compound, space group, theory, "4-phonon to total scattering rate ratio τ_4ph⁻¹/τ_tot⁻¹ for heat-carrying modes (phonon BTE, r2SCAN+U, 300 K) [%]"
NaCuO₂, Cmcm, r2SCAN+U, 16.1